First-principles data

r2SCAN predicts that Sr₃Ge₂Si₂ (Immm) has an absorption of a small sphere in water (400 to 700 nm) of 9.9 μm²/μm³ and an absorption of a small sphere in water (700 to 1350 nm) of 13 μm²/μm³.